[DFT (PBEsol)] titanium monoaluminide (TiAl) in P4/mmm, no. 123, randomly distributed Al_Ti substitutional defects, 11.8 per 100 lattice sites, or 24% of the Ti sites: shortest distance from Ti to the nearest Ti = 2.73 Å, shortest distance from Ti to the nearest Al = 2.67 Å, shortest distance from Al to the nearest Al = 2.70 Å
[DFT (PBEsol)] titanium disilicide (TiSi2) in Cmcm, no. 63, site-exchange disorder, long-range order parameter 0.50, where 1 is ordered and 0 random (remark: the lattice partly rebuilt itself on relaxing; a cell changed shape, which a film might not allow): shortest distance from Ti to the nearest Ti = 2.58 Å, shortest distance from Ti to the nearest Si = 2.40 Å, shortest distance from Si to the nearest Si = 2.33 Å